Simulation summary

We ran DFT (PBEsol) on BNi6Y2 [Fm-3m, #225] (remark: doubtful: the average over energy may be far from the value at the Fermi level itself, and can even change the other way) and found that its density of states within about 0.2 eV of the Fermi energy is 0.688 states/eV per atom.
When the (10-10) surface of Ti3Ir2Ge3 [P-62m] (12.2 Å film) is calculated with r2SCAN meta-GGA, the density of states within about 0.2 eV of the Fermi energy is 0.809 states/eV per atom.
When the (010) surface of Ba5In2Zn [Pbam, #55] (7.1 Å film) is calculated with HSE06 hybrid DFT, the density of states within about 0.2 eV of the Fermi energy is 0.703 states/eV per atom.
When ZrMo3C2N2 [C2/m] is calculated with OFR2, the density of states within about 0.2 eV of the Fermi energy is 0.261 states/eV per atom.
When the (001) surface of CoGa2Zr [Cmcm, #63] (9.5 Å film) is calculated with r2SCAN meta-GGA, the density of states within about 0.2 eV of the Fermi energy is 0.468 states/eV per atom.
We ran r2SCAN+SOC on the (110) surface of Pd3RhSc4 [P4/mmm, #123] (6.8 Å film) (remark: doubtful) and found that its density of states within about 0.2 eV of the Fermi energy is 0.670 states/eV per atom.
When the (110) surface of N5Nb4 [I4/m, #87] (19.3 Å film) is calculated with WC, the density of states within about 0.2 eV of the Fermi energy is 0.220 states/eV per atom.
We ran mBEEF on the (100) surface of B2RuTi2 [P4/mbm, #127] (11.6 Å film) and found that its density of states within about 0.2 eV of the Fermi energy is 0.562 states/eV per atom.
We ran r2SCAN+rVV10 on the (001) surface of Cr2Pt4Rh3 [C2/m, #12] (7.6 Å film) (remark: not the ground state; doubtful) and found that its density of states within about 0.2 eV of the Fermi energy is 1.165 states/eV per atom, its spin polarisation near the Fermi level is 44.85 % and its maximum site-projected spin moment is 3.214 μ_B.
When the (100) surface of AsS3Sc4 [I4/mmm, #139] (10.4 Å film) is calculated with DFT (PBEsol), the density of states within about 0.2 eV of the Fermi energy is 0.579 states/eV per atom.
We ran r2SCAN meta-GGA on AlCa3Mg2 [P4/mmm, #123] and found that its density of states within about 0.2 eV of the Fermi energy is 0.640 states/eV per atom.
When the (101) surface of SrGa6 [P4/nbm] (9.5 Å film) is calculated with HSE06 hybrid DFT (remark: doubtful), the density of states within about 0.2 eV of the Fermi energy is 0.304 states/eV per atom.